{"formula": "AlN", "case": "B–O defect pair (B_Al–O_N), charge 0, spin 1/2, about Cs symmetry, nucleus: Al with 4 N at 1.87 to 1.92 Å, 3.09 Å from the atom with the most spin, mean of 2 alike", "xc": "hybrid DFT (HSE06)", "remark": "the sign means little, as η is near 1", "quadrupole coupling eQVzz/h of ²⁷Al [MHz]": -2.40, "field-gradient asymmetry η": 0.94}